First-principles data

[HISS] 4H-SiC [P63mc], Ti on Si's site next to interstitial H, on the quasi-cubic site of Si, net spin 0 μB at charge +1 and 1 μB at charge 0 (remark: one charge is never the lowest (negative U); one vibration describes it poorly; such values missed their lab check): Huang–Rhys factor S for relaxation in charge state +1 from the geometry of charge state 0 = 16, effective mode energy in charge state +1, one-dimensional +1/0 configuration coordinate = 41 meV, Huang–Rhys factor S for relaxation in charge state 0 from the geometry of charge state +1 = 18, effective mode energy in charge state 0, one-dimensional +1/0 configuration coordinate = 34 meV, emission FWHM at 0 K for electron capture in charge state +1 = 0.34 eV, emission bandwidth at 0 K for hole capture by a center of charge 0 = 0.32 eV
[HISS] α-quartz SiO2 [P3221], vacancy of O next to interstitial H, net spin 1 μB at charge 0 and 0 μB at charge -1, in a metastable form at charge 0 (remark: one charge is never the lowest (negative U); one vibration describes it poorly; such values missed their lab check): Huang–Rhys factor S for relaxation in charge state 0 from the geometry of charge state -1 = 72, effective mode energy in charge state 0, one-dimensional 0/-1 configuration coordinate = 30 meV, Huang–Rhys factor S for relaxation in charge state -1 from the geometry of charge state 0 = 68, effective mode energy in charge state -1, one-dimensional 0/-1 configuration coordinate = 38 meV, emission bandwidth at 0 K for hole capture by a center of charge -1 = 0.55 eV
[r²SCAN] beta-Ga2O3 [C2/m], interstitial O, net spin 0 μB at charge 0 and 1 μB at charge -1, in a metastable form at charge 0 (remark: one charge is never the lowest (negative U); one vibration describes it poorly; from an extrapolated curve; such values missed their lab check): Huang–Rhys factor S for relaxation in charge state -1 from the geometry of charge state 0 = 100
[DD-r²SCAN] GaAs (gallium arsenide), missing As atom neighboring a substitutional Zn impurity at the Ga site, total spin moment of 1 μB in the +1 charge state and 0 μB in the 0 charge state, with a metastable structure in the 0 charge state (remark: one charge is never the lowest (negative U); one vibration describes it poorly; from an extrapolated curve; such values missed their lab check): Huang–Rhys factor S for relaxation in charge state +1 from the geometry of charge state 0 = 67
[r²SCAN] monoclinic hafnium oxide [P2_1/c, No. 14], H interstitial neighboring a substitutional Si impurity at the Hf site, spin magnetic moments of 0 and 1 μB in charge states +1 and 0, respectively (remark: one charge is never the lowest (negative U); one vibration describes it poorly; from an extrapolated curve; such values missed their lab check): Huang–Rhys factor S for relaxation in charge state 0 from the geometry of charge state +1 = 63